compound, system, functional, remark, "total binding energy with respect to 2 isolated F atoms (positive = stable), with the charge state held at 0 [eV]", binding energy (positive if bound) relative to 2 free F atoms (Fermi level at the CBM of monoclinic HfO2) [eV]
oxygen vacancy with 2 incorporated fluorine atoms near the interface of monoclinic HfO₂(001) on amorphous SiO₂, "d_int = 6.2 Å (in a-SiO₂, from interface #1)", HSE06, one site in one model; not checked against measurements, 10.21, 10.21